Computed values

compound; symmetry; system; functional; result
Cs5Rb4AuO (0 1 0) surface; #63; -; r2SCAN; workfunction 2.03 eV
BeCo2S4; #227; temperature: 300; Boltzmann equation in the hybrid HSE06; "κ_l,avg (HSE06, T = 300 K) 53.3 W/mK; phonon thermal conductivity κ_ph in the direction where it is lowest, from the Boltzmann equation with HSE06 at 300 K 53.32 W/mK; lattice thermal conductivity anisotropy ratio κ_max/κ_min at 300 K (BTE, HSE06) 1.00; mean ratio of phonon linewidth to phonon frequency at 300 K from the Boltzmann equation with HSE06 force constants 0.22 %; wave-like tunneling fraction of κ_L at 300 K from the Boltzmann transport equation with HSE06 0.63 %"
Zr2Co; #140; -; LDA; spin-fluctuation repulsion μ_s 0.34
SrZnSnBi; #139; -; r2SCAN; formation energy from the elements -0.43 eV per atom